Computed values

[HSE06] C-type yttrium(III) oxide, Ge-on-Y substitution (GeY), Y sublattice position coordinated by 6 O atoms, mean separation 2.28 Å, total spin magnetization 1 μB (charge state 0), 0 μB (charge state -1) (remark: one charge is never the lowest (negative U)): acceptor ionization energy (0/-) = 3.06 eV, (0/-) charge transition level below the CBM = 2.60 eV
[HSE06] wurtzite gallium(III) nitride (space group P6₃mc), complex of a N vacancy defect and a P-on-N substitution (VN–PN), total magnetic moment 1 μB for q = 0 and 0 μB for q = -1: acceptor ionization energy (0/-) = 2.84 eV, (0/-) charge transition level below the CBM = 0.37 eV
[dielectric-dependent range-separated hybrid r2SCAN] Mn_W+O_Se complex, two substituents on neighbouring sites, in isolated free-standing monolayer 2H-WSe₂ (remark: such values missed their lab check): (-/2-) charge transition level above the VBM = 2.60 eV, (-/2-) charge transition level below the CBM = -0.03 eV, defect level ε(-1/-2) with respect to the vacuum level = -3.16 eV
[DD-PBE0 on r2SCAN geometries] interstitially incorporated Rh in amorphous HfAl₂O₅, average of the lowest-energy sites of the cells (remark: not checked against measurements; a learned potential made the glass): (3+/2+) charge transition level above the VBM = 2.44 eV, (2+/+) charge transition level above the VBM = 3.11 eV, (+/0) charge transition level above the VBM = 4.48 eV, acceptor ionization energy (0/-) = 4.84 eV
[DD-r2SCAN] MgO (space group Fm-3m), Nb on Mg's site, net spin 0 μB at charge +3 and 1 μB at charge +2: (3+/2+) charge transition level above the VBM = 3.52 eV, (3+/2+) charge transition level below the CBM = 5.10 eV
[dielectric-dependent range-separated hybrid r2SCAN] intralayer Ru interstitial in free-standing monolayer 2H-WS₂ (remark: the same atoms are lower as another defect; its charges may be different centres; such values missed their lab check): (+/0) charge transition level above the VBM = 0.80 eV, donor ionization energy (+/0) = 2.12 eV, defect level ε(+1/0) with respect to the vacuum level = -5.63 eV
[DD-PBE0 on r2SCAN geometries] interstitially incorporated Ta in amorphous Si₂N₂O, average of the lowest-energy sites of the cells (remark: not checked against measurements; a learned potential made the glass; the guest binds to a flaw of the glass in some cells): (3+/2+) charge transition level above the VBM = 1.37 eV, (2+/+) charge transition level above the VBM = 1.97 eV, (+/0) charge transition level above the VBM = 3.22 eV
[r2SCAN] 4H-silicon carbide (space group P6₃mc), complex of an interstitial H atom and a Si-on-C antisite defect (Hᵢ–Si_C), k-type C site, M = 1 μB (q = 0), M = 0 μB (q = -1), metastable structure at q = 0 (remark: one charge is never the lowest (negative U); this method missed its lab check): acceptor ionization energy (0/-) = 1.15 eV, (0/-) charge transition level below the CBM = 1.46 eV
[DD-r2SCAN] monoclinic HfO2 (space group P21/c), Mg on Hf's site next to Sc on Hf's site, in its lowest form at each charge (remark: the pair may not be bound; its two charges lie on unlike sites or axes; not checked against measurements): (-/3-) charge transition level above the VBM = 2.02 eV, pressure coefficient of ε(-1/-3) − EV = 14 meV/GPa, pressure coefficient of the depth of the (-1/-3) charge transition level below the conduction band edge = -6 meV/GPa
[HSEsol] B4 zinc(II) oxide, complex of a N-on-O substitution and a Ga-on-Zn substitution (NO–GaZn), lowest formation energy configuration for each q (remark: not checked against measurements): (+/0) charge transition level above the VBM = 0.50 eV, pressure coefficient of ε(+1/0) − EV = -14 meV/GPa, pressure coefficient of the depth of the (+1/0) charge transition level below the conduction band edge = 29 meV/GPa
[r2SCAN with HSE06 band edges] rhombohedral BaTiO3 (space group R3m), Pd on Ti's site (remark: not converged with the cell's size; less sure for a partly filled d or f shell; a charge may not be stable; a lower state may be missing; the carriers may be the host's own; the host's gap is unsure): (3-/4-) charge transition level above the VBM = 3.85 eV, (3-/4-) charge transition level below the CBM = 0.11 eV
[DD-PBE0 on r2SCAN geometries] interstitially incorporated Co in amorphous GeSe, average of the lowest-energy sites of the cells (remark: not checked against measurements; a learned potential made the glass; an electronic state is unsure): acceptor ionization energy (0/-) = 0.86 eV